Calculated properties

Crystal & System & Functional & Remark & Initial-state ΔBE(O 1s) vs. the O mean in the defect-free film [eV] & O 1s binding energy shift in the initial-state approximation, relative to the same atom without the defect [eV] \\
\hline
amorphous InGaZnO4 & O atom (bonded to 1 In and 2 Ga; 3.74 Å from the defect) at interstitial H (charge +1; as a hydroxyl; nearest metals Zn at 2.2 Å, Zn at 2.4 Å, In at 2.5 Å, Ga at 2.7 Å and Ga at 2.8 Å) & DFT (r2SCAN) & not checked against measurements; a learned potential made the glass; without the cell's charged background, about 0.2 eV higher per unit of positive charge; with the core hole its sign may differ & 0.15 & 0.06 \\
amorphous phase of In-Ga-Zn-O with 1:2:1 cation stoichiometry & O atom (bonded to 2 In and 1 Ga; 3.21 Å from the defect) at interstitial H (charge -1; as a hydroxyl; nearest metals In at 2.6 Å, Ga at 2.6 Å, In at 2.6 Å, Ga at 2.9 Å and Ga at 3.3 Å) & DFT (r2SCAN) & not checked against measurements; a learned potential made the glass; metals trap two of the electrons, and in HSE06 such forms are almost never as stable as charge +1; includes a lasting rearrangement of the glass; without the cell's charged background, about 0.2 eV higher per unit of positive charge; with the core hole its sign may differ & -0.17 & -0.15 \\
amorphous-phase In2O3 & O atom (bonded to 4 In; to 3 In without the defect; 2.72 Å from the defect) at an O vacancy holding one H (charge -1; as H on metal; the missing O was bonded to 3 In; nearest metals In at 1.4 Å, In at 1.9 Å, In at 2.3 Å, In at 3.1 Å and In at 3.8 Å) & DFT (r2SCAN) & not checked against measurements; a learned potential made the glass; metals trap two of the electrons, and in HSE06 such forms are almost never as stable as charge +1; without the cell's charged background, about 0.2 eV higher per unit of positive charge; with the core hole its sign may differ & -0.27 & 0.15 \\